Simulation summary

When C8H6N2O2Se4 (P-1) is calculated with EV93 (remark: doubtful), the m_e* is 0.69 mₑ.